Within vdW-DF3-opt2, the (11-20) surface of V4GeSiN2 (space group P-6m2) (7.3 Å film) is found to have a mean density of states in a window of roughly ±0.2 eV centred on EF of 0.864 states/eV per atom. MgLa3O (space group Pm-3m) was studied in rev-vdW-DF2, where its mean density of states in a window of roughly ±0.4 eV centred on EF equals 0.803 states/eV per atom. A neutral Br vacancy (14-fold site) in BaHBr2 (space group P2/m, monoclinic) (32-atom host supercell) was studied in DSH, where its calculated largest eigenvalue gap in the neighborhood of the Fermi level equals 4.554 eV, its calculated HOMO-LUMO energy gap ΔEHL equals 2.096 eV, its total spin moment ms of the cell equals 1 μ_B and its max. atomic spin moment ms equals 0.039 μ_B. orthorhombic perovskite LaMnO3 was studied in DFT-PBEsol (remark: doubtful: the moment doesn't fit the electron count, so bands are partly filled on this k-mesh), where its max. atomic spin moment ms equals 3.255 μ_B. Experimentally, it has an ordered moment of 3.7 μB (orthorhombic, for Mn, 4.2 K). Within r²SCAN+SOC, a (110)-oriented surface of Zr4WZn3 (space group P4/mmm, tetragonal) (9.5 Å thin film) is found to have a mean density of states in a window of roughly ±0.2 eV centred on EF of 0.858 states/eV per atom. Within r²SCAN+SOC, a (110)-oriented surface of ordered Hf0.5Ti0.5Si2 (space group Pmma, orthorhombic) (7.6 Å thin film) is found to have a work function φ of 4.25 eV. Within SOGGA, a neutral Fe vacancy (next to 4 Fe and 8 Pd) in Fe3Pd5 (space group Cmmm, orthorhombic) (32-atom host supercell) is found to have a mean density of states in a window of roughly ±0.4 eV centred on EF of 0.912 states/eV per atom, a spin polarisation of the electronic states near the Fermi level of -59.75 %, a total spin moment ms of the cell of 41.39 μ_B and a max. atomic spin moment ms of 3.210 μ_B. Within DFT (r2SCAN), a (001)-oriented surface of Ta2NbW3Mo6 (space group Immm, orthorhombic) (6.7 Å thin film) is found to have a work function φ of 4.74 eV.